Simulation summary

When Ca4MgZn3 (space group R-3m, rhombohedral) is calculated with r²SCAN, the shear modulus is 20.4 GPa, the Young's modulus is 50.8 GPa, the Poisson ratio is 0.24, the density is 3.05 g/cm³, the hydrostatic bulk modulus is 33.2 GPa and the universal anisotropy index is 1.0.
We ran r2SCAN+rVV10 on NiSiSe3 (space group C2/m, monoclinic) and found that its mean Bader charge (Ni) is 0.41 e, its mean Bader charge (Si) is 2.15 e and its mean Bader charge (Se) is -0.86 e.
When Tl2SrNpF8 (space group Pmmm, orthorhombic) is calculated with r2SCAN+U, the formation energy is -3.36 eV per atom.
When ZrSbSe (space group Immm, orthorhombic) is calculated with r²SCAN, the electrons per atom (filled shells, Se 4p) is 4.6 and the band centre from the Fermi level (filled shells, Se 4p) is -3.27 eV.
When CaFe3N3 (space group P2_1/m, monoclinic) is calculated with r²SCAN, the formation energy is -0.47 eV per atom.
We ran r²SCAN on Y4Sc (space group I4/mmm, tetragonal) and found that its magnetic moment is 0.12 μB per atom.
We ran r2SCAN+rVV10 on Cs2InSb (space group Amm2, orthorhombic) and found that its electrons per atom (filled shells, Cs 5p) is 5.9, its band centre from the valence band top (filled shells, Cs 5p) is -9.88 eV, its electrons per atom (filled shells, In 5s) is 1.6, its band centre from the valence band top (filled shells, In 5s) is -4.59 eV, its electrons per atom (filled shells, In 5p) is 2.0 and its electrons per atom (filled shells, Sb 5s) is 1.6.
When LaAgZn (space group Imm2, orthorhombic) is calculated with r²SCAN, the reflectance (450 nm) is 53 %, the reflectance (550 nm) is 64 %, the reflectance (633 nm) is 66 % and the reflectance (650 nm) is 66 %.
When Y2CoSn6 (space group Cmmm, orthorhombic) is calculated with r²SCAN, the wavelength (dip in reflectance) is 430 nm and the reflectance (dip in reflectance) is 50 %.
We ran r2SCAN+U on RbCeCl4 (space group Pnma, orthorhombic) and found that its field gradient Vzz (Rb) is -2.80 ×10²¹ V/m², its field gradient's asymmetry (Rb) is 0.72, its quadrupole coupling size (Rb) is 9.03 MHz and its highest NQR line (Rb) is 4.89 MHz.
When RbNa2AuO2 (space group Pnnm, orthorhombic) is calculated with r²SCAN, the hole mass (along a) is 12 m_e, the hole mass (along c) is 14 m_e and the hole mass (along b) is 19 m_e.
When CuGa (space group P6/mmm, hexagonal) is calculated with r²SCAN, the colour CIELAB (L*) is 86, the colour CIELAB (a*) is 0.00, the colour CIELAB (b*) is -2 and the colour CIELAB (C*) is 2.